Computed values

tetragonal Ga2CdSiAs4 [I-42m] | LDA | calculated minimum vertical band gap 0.398 eV
Mg2PdO4 [Cmmm] | LDA (remark: without LO-TO splitting) | maximum zone-center phonon frequency (no LO-TO splitting) 615 cm⁻¹